Simulation summary

gaseous GeH2FCl (name: chlorofluorogermane) was studied in CCSD(T)//ωB97X-D3(BJ), where its VIE equals 11.92 eV. Within ωB97X-D3(BJ), the product complex of the gas-phase ligand exchange Ru(Me-amd)2(CO)2 + AlH3 → RuH(Me-amd)(CO)2 + AlH2(Me-amd) (singlet; Me-amd: N,N'-dimethylacetamidinate) is found to have a scissile Ru–N bond distance of 2.20 Å, a Mayer bond order (MBO) of the Ru–N bond cleaved during the reaction of 0.58, a scissile Al–H bond distance of 3.50 Å, a Mayer bond order (MBO) of the Al–H bond cleaved during the reaction of 0.00, a d(Ru–H) for the bond formed by the reaction of 1.58 Å and a bond order (Mayer) of the Ru–H bond formed on going from reactants to products of 0.92. Within LDA, rutile TiO2 with 1 In for Ti and 1 F for O in 8 formula units (lowest arrangement found, stress-free, space group Cm, the ideal rutile cell's axes a ≤ b, single domain at 0 K and fixed strain) (remark: the same calculation in r2SCAN+rVV10 missed its lab check; undoped rutile TiO2 comes out much too soft) is found to have an average static dielectric constant of 104, an ε<sub>a</sub>(0) of 124, a static ε<sub>r</sub> along b of 124 and a static dielectric constant along c of 65.2. Within r²SCAN-D4/SMD//B3LYP-D4, the aqueous reaction HF + H6F2O4Si4 (SMILES F[Si]1(F)O[SiH2]O[SiH2]O[SiH2]O1) → SiF3(OSiH2OSiH2OSiH2OH) (non-ionized species at 1 mol·L⁻¹ in pure water, solvent not modeled explicitly) (remark: checked against only a few measurements; the continuum hydrates HF too weakly) is found to have a ΔG<sub>rxn</sub> at 25 °C of 4.7 kJ/mol. Tetrakis(ethylmethylamido)hafnium adsorbed on a full inhibitor layer of aniline (bound by aniline → C6H6N* + ½ H2; 1.9 per nm²), less one molecule per cell, on bare Ru(0001) (1.57 nm² cell) was studied in transition-state theory on r²SCAN+rVV10 (remark: not checked against measurements; with estimated vibrations), where its Arrhenius parameter E<sub>a</sub> of molecular desorption at 250 °C equals 3.24 eV, its log10 of the prefactor of molecular desorption in s⁻¹ at 250 °C equals 23.8, its base-10 logarithm of the rate constant for desorption of the intact molecule in s⁻¹ at 150 °C equals -14.8, its base-10 logarithm of the rate constant for desorption of the intact molecule in s⁻¹ at 250 °C equals -7.4 and its base-10 logarithm of the rate constant for desorption of the intact molecule in s⁻¹ at 350 °C equals -2.4. Within CCSD(T)//ωB97X-D3(BJ), the gas-phase dissociative electron attachment e⁻ + MoOCl(NMe2) → MoCl(NMe2)⁻ + O (remark: not checked against measurements; a large triples correction; a ground state's spin is unsure) is found to have a 0 K thermochemical limit for the reaction of 5.54 eV. Within LAK on r²SCAN geometries, an O atom (bonded to 3 Zn; 3.35 Å from the defect) at interstitial H (charge -1; as a hydroxyl; nearest metals Zn at 2.3 Å, Zn at 2.4 Å, Zn at 2.8 Å, Zn at 2.8 Å and In at 2.8 Å) in amorphous In-Ga-Zn-O (In:Ga:Zn = 5:1:6) (remark: such values missed their lab check; a learned potential made the glass; it may ionize in a larger cell; metals trap two of the electrons, and in HSE06 such forms are almost never as stable as charge +1; includes a lasting rearrangement of the glass) is found to have a C_Q (e²qQ/h) of ¹⁷O of 3.86 MHz. The O<sub>i</sub>-Sn<sub>Hf</sub> complex in baddeleyite-type hafnia (q = +2) was studied in r2SCAN (remark: such values missed their lab check), where its initial-state shift in O 1s core-electron binding energy (ΔCEBE) from its perfect-crystal value, for a single atom 1.3 Å from the defect center equals 3.80 eV, its initial-state shift in O 1s core-electron binding energy (ΔCEBE) from its perfect-crystal value, for a single atom 1.5 Å from the defect center equals 6.12 eV, its initial-state shift in O 1s core-electron binding energy (ΔCEBE) from its perfect-crystal value, for a single atom 1.6 Å from the defect center equals 0.62 eV, its initial-state shift in O 1s core-electron binding energy (ΔCEBE) from its perfect-crystal value, for a single atom 2.1 Å from the defect center equals 0.79 eV, its initial-state shift in O 1s core-electron binding energy (ΔCEBE) from its perfect-crystal value, for a single atom 2.4 Å from the defect center equals 0.66 eV and its initial-state shift in O 1s core-electron binding energy (ΔCEBE) from its perfect-crystal value, for a single atom 2.9 Å from the defect center equals 3.69 eV. Mo replacing Os at the I<sub>2</sub> fault, (0001) plane, in osmium (P6<sub>3</sub>/mmc, #194) was studied in PBEsol on r²SCAN geometries (remark: not checked against measurements; the reference site may not be converged), where its segregation energy at the site closest to the fault plane (negative = bound) equals -0.022 eV. The point defect Y<sub>Si</sub> in low quartz (silicon dioxide) (charge 0, spin 1/2, about C1 symmetry, nucleus: O with 2 Si at 1.60 to 1.61 Å, 2.6 Å from the atom with the most spin) was studied in DD-PBE0 on HSE06 geometries, where its ¹⁷O isotropic hyperfine coupling constant equals -3.97 MHz, its electron–nuclear dipolar coupling constant T for ¹⁷O (A∥ = A<sub>iso</sub> + 2T) equals -6.85 MHz, its oxygen-17 quadrupole coupling constant (QCC) equals -5.44 MHz and its local spin population from Voronoi analysis equals 0.033 electrons. the *AlH(N(CH<sub>3</sub>)<sub>3</sub>) → *Al(N(CH<sub>3</sub>)<sub>3</sub>) + *H step on nickel (111) was studied in harmonic transition-state theory on rev-vdW-DF2 (remark: this method missed its lab check on barriers), where its lg(k<sub>rev</sub>/s⁻¹) at 300 °C, site-normalised, unit coverages equals 10.8. the Σ73 (981)[-111] symmetric tilt grain boundary in fcc Ir was studied in r2SCAN (remark: not checked against measurements; a lower structure may exist), where its separation work with plain, relaxed crystal surfaces as the final state equals 4.75 J/m2. the gas-phase dissociative electron attachment e⁻ + GeCl2Br → GeClBr + Cl⁻ was studied in B2GP-PLYP-D3(BJ)//ωB97X-D3(BJ) (remark: not checked against measurements), where its 0 K thermochemical limit for the reaction equals -1.54 eV. The V<sub>N</sub>-Li<sub>Ga</sub> complex in wurtzite gallium(III) nitride (spin magnetic moments of 0 and 1 μB in charge states +1 and 0, respectively) was studied in r2SCAN (remark: one charge is never the lowest (negative U); such energies were too low in their lab check), where its vertical transition energy for radiative electron capture, initial charge state +1 equals 0.63 eV and its vertical hole photoionization energy of the defect in charge state +1 equals 1.74 eV. the gas-phase electron–CCl<sub>2</sub>I<sub>2</sub> collision process yielding the CClI<sub>2</sub>⁺ fragment ion, a neutral Cl atom and 2 free electrons was studied in ωB97M-V//ωB97X-D3(BJ), where its 0 K thermochemical limit for the reaction equals 10.52 eV. The reaction Si-H + HF → Si-F + H2 of one molecule with one Si-H bond in hydrogenated amorphous silicon carbonitride (SiCN:H) with 39% H (modelled as Si36N22C28H54) (at one 1.49 Å bond picked as typical, with the attacked Si bonded to 1 H and 3 C, and the leaving H to 1 Si) was studied in PBE0-D3(BJ) on r²SCAN+rVV10 geometries (remark: the same calculation in r2SCAN+rVV10 missed its lab check on reaction energies; the glass is a bond-switching model), where its reaction energy (relative to the gas-phase molecule and pristine glass, by-product in the gas phase, negative if exothermic) equals -1.30 eV. MoCl5 adsorbed on Si-terminated Mo3Si(110) was studied in detailed balance with unit sticking on optB88-vdW//rev-vdW-DF2 (remark: the same calculation in rev-vdW-DF2 missed its lab check on binding energies), where its log10 k<sub>des</sub> (s⁻¹) at 200 °C equals -19.4, its log10 k<sub>des</sub> (s⁻¹) at 300 °C equals -12.8 and its log10 k<sub>des</sub> (s⁻¹) at 400 °C equals -8.3. Within r²SCAN + T-matrix and Boltzmann transport, an erbium substitutional on indium in bixbyite indium oxide (Ia-3) (In site with C2 symmetry, neutral charge state) (remark: this method missed its lab check) is found to have a phonon thermal conductivity at 300 K and a defect density of 1 × 10¹⁷ cm⁻³ of 13.4 W m-1 K-1, a phononic thermal conductivity at 300 K with 1 × 10¹⁸ defects per cubic centimeter of 13.4 W m-1 K-1, a lattice thermal conductivity (LTC) with 1 × 10^19 defects/cm^3 at T = 300 K of 13.4 W m-1 K-1, a phononic thermal conductivity at 300 K with 1 × 10²⁰ defects per cubic centimeter of 12.8 W m-1 K-1 and a lattice thermal conductivity at 300 K for a defect concentration of 1 × 10²¹ cm⁻³ of 10.3 W m-1 K-1. Within transition-state theory with Eckart tunneling on PBE0-D3(BJ)//ωB97X-D3(BJ), the gas-phase conversion of CoCl<sub>2</sub> to Co(SiH<sub>3</sub>)Cl via silylation by SiH<sub>4</sub> with release of HCl (remark: not checked against measurements) is found to have a log₁₀[k<sub>∞</sub>(100 °C)/(cm³ molec⁻¹ s⁻¹)] of -27.0, a log₁₀[k<sub>∞</sub>(200 °C)/(cm³ molec⁻¹ s⁻¹)] of -23.5, a log₁₀[k<sub>∞</sub>(300 °C)/(cm³ molec⁻¹ s⁻¹)] of -21.3 and a log₁₀[k<sub>∞</sub>(400 °C)/(cm³ molec⁻¹ s⁻¹)] of -19.7. the gas-phase dissociation Ru(Me-amd)2(CO)2⁺ → Ru(Me-amd)2(CO) + CO⁺ (Me-amd: N,N'-dimethylacetamidinato) was studied in ωB97M-V//ωB97X-D3(BJ) (remark: not checked against measurements), where its ΔE<sub>diss</sub>(0 K) equals 9.12 eV. Within transition-state theory on optB88-vdW//r²SCAN+rVV10, the reaction Hf(NMe2)4 → Hf(NMe2)3* + NMe2* (Hf(NMe2)4 = tetrakis(dimethylamido)hafnium) on pristine TiN(100) (cell footprint 1.16 nm², gas pressure set to 10 Pa) (remark: r2SCAN+rVV10 missed its lab check on sticking probabilities; crowded by its periodic images; with estimated vibrations) is found to have a log10(k/s⁻¹) from the adsorbed state at 250 °C of 1.2. The point defect B<sub>C</sub> in carbon (Fd-3m, #227) (1 × 10²⁰ cm⁻³ neutral defects, each with 1 unpaired spin) was studied in PBEsol (partly with r²SCAN force constants) + T-matrix and Boltzmann transport (remark: the same calculation in r2SCAN missed its lab check; leaves out scattering by the defect's spin or reorientation; the change in the bonds probably reaches beyond the atoms calculated; rough, as its electronic state depends on the k-points; the force constants are rough; sensitive to a small gap between the defect's levels), where its phonon thermal conductivity at 300 K with mean free paths limited to 20 nm by boundary scattering equals 72.4 W m-1 K-1, its phonon thermal conductivity at 300 K with mean free paths limited to 100 nm by boundary scattering equals 244 W m-1 K-1 and its phonon thermal conductivity at 300 K with mean free paths limited to 1000 nm by boundary scattering equals 675 W m-1 K-1. Within HSE06 (relaxed in HSE06), interstitial oxygen in amorphous indium gallium oxide (In:Ga = 1:2) (site that forms a peroxide in charge state 0, with one O bonded to Ga at 2.00 Å and In at 2.27 Å and the other to Ga at 1.91 and 2.02 Å) (remark: a learned potential made the glass; not checked against measurements, and a related check on crystals missed; one site in one model) is found to have an effective electron–electron correlation energy U of -0.12 eV. Within rev-vdW-DF2, the loss of one H atom from adsorbed SiH<sub>2</sub>CH<sub>3</sub> to the Ni/Si-terminated NiSi(111) surface, leaving SiHCH<sub>3</sub>* and H* is found to have a transition-state Si–H bond length for the bond being broken of 2.17 Å, a magnitude of the TS imaginary frequency with the slab atoms held fixed of 667 cm^-1, a Q<sub>ads</sub>^TS (Bader, net) of 0.12 e and a ΔE<sub>ZPE</sub>‡ for the forward reaction of -0.07 eV. Within r2SCAN, Hf on Ge's site in zinc-blende GeSi (F-43m) is found to have a shortest Hf–Si bond length, q = 0 of 2.51 Å and an off-center displacement of Hf (charge state 0) of 0.93 Å. CO adsorbed on the Mo(321) surface precovered with 10.8 × 10^14 N atoms/cm² (1.11 nm² of surface per periodic cell) was studied in rev-vdW-DF2 (remark: the surface itself rearranges; the layer rearranges into a lower form than its reference; the search may have missed a lower arrangement of the layer), where its Bader charge on the adsorbate (net) equals -0.40 e, its ΔWF on adsorption equals 0.23 eV and its highest harmonic vibrational frequency of the adsorbate equals 1886 cm^-1. the gas-phase dissociation TaCl(OEt) → TaCl + OEt was studied in ωB97M-V//ωB97X-D3(BJ) (remark: not checked against measurements; a ground state's spin is unsure; spin-contaminated; a structure keeps a stray imaginary mode), where its BDE(0 K) equals 5.35 eV. Within r²SCAN+rVV10, an MFM capacitor of tetragonal (P4mm) KNbO<sub>3</sub> (001) with its TiC(001) top and bottom electrodes shorted (16 cation planes thick, ending in NbO2 below and KO above, rock-salt TiC strained to fit the film, abrupt single-domain model, polarized away from the top interface) (remark: not checked against measurements; the electrode is strained by up to 8.1%) is found to have an out-of-plane strain at the film centre with respect to bulk constrained to the same in-plane lattice of -1.4 %. Within HSE06, the point defect P<sub>Zr</sub> in PZO (Pbam, #55) (remark: the host's gap is unsure; this method missed its lab check) is found to have a (+1/-1) defect level above the top of the valence band of 3.31 eV and a (+1/-1) defect level below the bottom of the conduction band of 0.58 eV. the gas-phase dissociative ionization e⁻ + tBuNH2 → (CH3)2CNH2 + CH3⁺ + 2 e⁻ (parent molecule: tert-butylamine) was studied in PBE0-D3(BJ)//ωB97X-D3(BJ), where its 0 K thermochemical limit for the reaction equals 13.24 eV. Within PBE0-D3(BJ)//ωB97X-D3(BJ), dissociative electron attachment to gas-phase TeCl<sub>3</sub> yielding Cl⁻ and TeCl<sub>2</sub> (remark: not checked against measurements) is found to have a 0 K thermochemical limit for the reaction of -1.76 eV. atomic Cl adsorbed on β-Si3N4(0001) with 6.0 OH and 6.0 NH per nm² (coverage 0.67 per nm²) was studied in r²SCAN+rVV10 (remark: a self-trapped state could be lower; the gap nearly closes, so it's sensitive to the cell and method; the surface is metastable, as it has a lower form), where its Bader charge on the adsorbate (net, positive for electron loss) equals -0.74 e, its adsorption-induced change in vacuum level, ΔE<sub>vac</sub> equals 0.56 eV and its unsigned net spin moment of the adsorbate by Hirshfeld population analysis equals 0.01 μB.